First-principles data

Crystal & Space group & Case & Theory & Remark & Result \\
\hline
diamond-cubic Ge & - & Mn_Ge, neutral, 3 unpaired electrons, 1e20 defects/cm³ & PBEsol (partly with r²SCAN force constants) + T-matrix and Boltzmann transport & the same calculation in r2SCAN missed its lab check; leaves out scattering by the defect's spin or reorientation; from a small supercell, whose images affect the defect strongly; the host's gap nearly or wholly closes in this functional & mean phonon-defect scattering rate at 0.5 THz (force-constant perturbation only) 0.43 ns⁻¹; mean phonon-defect scattering rate at 1 THz (force-constant perturbation only) 16 ns⁻¹; mean phonon-defect scattering rate at 1.5 THz (force-constant perturbation only) 140 ns⁻¹; mean phonon-defect scattering rate at 2 THz (force-constant perturbation only) 93 ns⁻¹; mean phonon-defect scattering rate at 3 THz (force-constant perturbation only) 72 ns⁻¹; mean phonon-defect scattering rate at 4 THz (force-constant perturbation only) 12 ns⁻¹ \\
beta-Ga2O3 & C2/m & Fe on Ga's site, octahedral Ga site, charge +1, 2 unpaired electrons, no free-carrier scattering, 1e20 defects/cm³ & PBEsol (partly with r²SCAN force constants) + T-matrix and Boltzmann transport & the same calculation in r2SCAN missed its lab check on dopants that give free carriers; the defect's scattering is probably a little low; leaves out scattering by the defect's spin or reorientation; the change in the bonds probably reaches beyond the atoms calculated; sensitive to a small gap between the defect's levels & mean phonon-defect scattering rate at 1.5 THz (force-constant perturbation only) 0.56 ns⁻¹; mean phonon-defect scattering rate at 2 THz (force-constant perturbation only) 2.7 ns⁻¹; mean phonon-defect scattering rate at 3 THz (force-constant perturbation only) 8.4 ns⁻¹; mean phonon-defect scattering rate at 4 THz (force-constant perturbation only) 31 ns⁻¹; mean phonon-defect scattering rate at 6 THz (force-constant perturbation only) 43 ns⁻¹ \\
wurtzite ZnO & P63mc & interstitial Na, charge +1, no free-carrier scattering, 1e20 defects/cm³ & PBEsol (partly with r²SCAN force constants) + T-matrix and Boltzmann transport & the same calculation in r2SCAN missed its lab check on dopants that give free carriers; the defect's scattering is probably a little low; the longest shear waves are probably too slow & mean phonon-defect scattering rate at 0.5 THz (force-constant perturbation only) 0.040 ns⁻¹; mean phonon-defect scattering rate at 1 THz (force-constant perturbation only) 0.56 ns⁻¹ \\
β-Si3N4 & - & C_N, 2c (on the threefold axis) N site, charge +1, C relaxed off the site, no free-carrier scattering, 1e20 defects/cm³ & HSE06 (partly with r²SCAN force constants) + T-matrix and Boltzmann transport & the same calculation in r2SCAN missed its lab check on dopants that give free carriers; the defect's scattering is probably a little low; this method makes the pure crystal's conductivity far too high & mean phonon-defect scattering rate at 2 THz (force-constant perturbation only) 0.28 ns⁻¹; mean phonon-defect scattering rate at 3 THz (force-constant perturbation only) 3.0 ns⁻¹; mean phonon-defect scattering rate at 4 THz (force-constant perturbation only) 4.3 ns⁻¹; mean phonon-defect scattering rate at 6 THz (force-constant perturbation only) 50 ns⁻¹; mean phonon-defect scattering rate at 8 THz (force-constant perturbation only) 80 ns⁻¹; mean phonon-defect scattering rate at 12 THz (force-constant perturbation only) 96 ns⁻¹ \\
zinc blende BP & F-43m & F_P, charge -1, 1 unpaired electron, F relaxed off the site, no free-carrier scattering, 1e20 defects/cm³ & PBEsol (partly with r²SCAN force constants) + T-matrix and Boltzmann transport & the same calculation in r2SCAN missed its lab check on dopants that give free carriers; leaves out scattering by the defect's spin or reorientation; from a small supercell, whose images affect the defect strongly & mean phonon-defect scattering rate at 1.5 THz (force-constant perturbation only) 0.34 ns⁻¹; mean phonon-defect scattering rate at 2 THz (force-constant perturbation only) 1.3 ns⁻¹; mean phonon-defect scattering rate at 3 THz (force-constant perturbation only) 26 ns⁻¹; mean phonon-defect scattering rate at 4 THz (force-constant perturbation only) 80 ns⁻¹; mean phonon-defect scattering rate at 6 THz (force-constant perturbation only) 150 ns⁻¹; mean phonon-defect scattering rate at 8 THz (force-constant perturbation only) 130 ns⁻¹ \\
zinc blende GaSb & F-43m & Mg_i, charge +2, no free-carrier scattering, 1e20 defects/cm³ & PBEsol (partly with r²SCAN force constants) + T-matrix and Boltzmann transport & the same calculation in r2SCAN missed its lab check on dopants that give free carriers; the defect's scattering is probably a little low; the host's gap nearly or wholly closes in this functional & mean phonon-defect scattering rate at 0.5 THz (force-constant perturbation only) 0.0090 ns⁻¹; mean phonon-defect scattering rate at 1 THz (force-constant perturbation only) 0.47 ns⁻¹; mean phonon-defect scattering rate at 1.5 THz (force-constant perturbation only) 22 ns⁻¹; mean phonon-defect scattering rate at 2 THz (force-constant perturbation only) 41 ns⁻¹; mean phonon-defect scattering rate at 3 THz (force-constant perturbation only) 33 ns⁻¹ \\
3C-SiC & - & Cu_C, charge +2, 1 unpaired electron, no free-carrier scattering, 1e20 defects/cm³ & HSE06 (partly with r²SCAN force constants) + T-matrix and Boltzmann transport & the same calculation in r2SCAN missed its lab check on dopants that give free carriers; the defect's scattering is probably a little low; leaves out scattering by the defect's spin or reorientation; rough, as its electronic state depends on the k-points & mean phonon-defect scattering rate at 2 THz (force-constant perturbation only) 2.3 ns⁻¹; mean phonon-defect scattering rate at 3 THz (force-constant perturbation only) 39 ns⁻¹; mean phonon-defect scattering rate at 4 THz (force-constant perturbation only) 400 ns⁻¹; mean phonon-defect scattering rate at 6 THz (force-constant perturbation only) 200 ns⁻¹; mean phonon-defect scattering rate at 8 THz (force-constant perturbation only) 170 ns⁻¹; mean phonon-defect scattering rate at 12 THz (force-constant perturbation only) 140 ns⁻¹ \\
zinc blende AlSb & - & W_Al, charge +1, 2 unpaired electrons, no free-carrier scattering, 1e20 defects/cm³ & PBEsol (partly with r²SCAN force constants) + T-matrix and Boltzmann transport & the same calculation in r2SCAN missed its lab check on dopants that give free carriers; the defect's scattering is probably a little low; leaves out scattering by the defect's spin or reorientation & mean phonon-defect scattering rate at 0.5 THz (force-constant perturbation only) 0.071 ns⁻¹; mean phonon-defect scattering rate at 1 THz (force-constant perturbation only) 1.6 ns⁻¹; mean phonon-defect scattering rate at 1.5 THz (force-constant perturbation only) 21 ns⁻¹; mean phonon-defect scattering rate at 2 THz (force-constant perturbation only) 32 ns⁻¹; mean phonon-defect scattering rate at 3 THz (force-constant perturbation only) 15 ns⁻¹ \\
rhombohedral ZnInGaO4 & R3m & Y_Ga, ordered model, neutral, 1e20 defects/cm³ & r²SCAN + T-matrix and Boltzmann transport & this method missed its lab check; the real, disordered material conducts heat much less well & mean phonon-defect scattering rate at 2 THz (force-constant perturbation only) 3.9 ns⁻¹ \\
bixbyite In2O3 & Ia-3 & Zn_In, C2-symmetric In site, charge +3, 2 unpaired electrons, no free-carrier scattering, 1e20 defects/cm³ & r²SCAN + T-matrix and Boltzmann transport & this method missed its lab check on dopants that give free carriers; the defect's scattering is probably a little low; leaves out scattering by the defect's spin or reorientation; rough, as an atom is too loosely held to be harmonic; sensitive to a small gap between the defect's levels & mean phonon-defect scattering rate at 0.5 THz (force-constant perturbation only) 8.2 ns⁻¹; mean phonon-defect scattering rate at 1 THz (force-constant perturbation only) 210 ns⁻¹; mean phonon-defect scattering rate at 1.5 THz (force-constant perturbation only) 41 ns⁻¹; mean phonon-defect scattering rate at 2 THz (force-constant perturbation only) 33 ns⁻¹; mean phonon-defect scattering rate at 3 THz (force-constant perturbation only) 110 ns⁻¹; mean phonon-defect scattering rate at 4 THz (force-constant perturbation only) 110 ns⁻¹ \\
alpha-Al2O3 & R-3c & S on O's site, charge +4, S relaxed off the site, like an interstitial beside a vacancy, no free-carrier scattering, 1e20 defects/cm³ & HSE06 (partly with r²SCAN force constants) + T-matrix and Boltzmann transport & the same calculation in r2SCAN missed its lab check on dopants that give free carriers; the defect's scattering is probably a little low & mean phonon-defect scattering rate at 2 THz (force-constant perturbation only) 5.0 ns⁻¹; mean phonon-defect scattering rate at 3 THz (force-constant perturbation only) 32 ns⁻¹; mean phonon-defect scattering rate at 4 THz (force-constant perturbation only) 200 ns⁻¹; mean phonon-defect scattering rate at 6 THz (force-constant perturbation only) 320 ns⁻¹; mean phonon-defect scattering rate at 8 THz (force-constant perturbation only) 310 ns⁻¹; mean phonon-defect scattering rate at 12 THz (force-constant perturbation only) 290 ns⁻¹ \\
rutile SnO2 & - & Cr_Sn, neutral, 2 unpaired electrons, 1e20 defects/cm³ & PBEsol (partly with r²SCAN force constants) + T-matrix and Boltzmann transport & the same calculation in r2SCAN missed its lab check; leaves out scattering by the defect's spin or reorientation; sensitive to a small gap between the defect's levels & mean phonon-defect scattering rate at 1.5 THz (force-constant perturbation only) 0.65 ns⁻¹; mean phonon-defect scattering rate at 2 THz (force-constant perturbation only) 2.1 ns⁻¹; mean phonon-defect scattering rate at 3 THz (force-constant perturbation only) 19 ns⁻¹; mean phonon-defect scattering rate at 4 THz (force-constant perturbation only) 32 ns⁻¹; mean phonon-defect scattering rate at 6 THz (force-constant perturbation only) 44 ns⁻¹; mean phonon-defect scattering rate at 8 THz (force-constant perturbation only) 110 ns⁻¹ \\